DFT results

With WC, we obtain for the (11-20) surface of PtNiAl₃ (P3m1) (4.1 Å thin film) (remark: doubtful) a density of states within about 0.2 eV of the Fermi level of 0.529 states/eV per atom.
With GGA-PBEsol, we obtain for GaAlSb2 (R3m) a volume of 29.0 Å³/atom.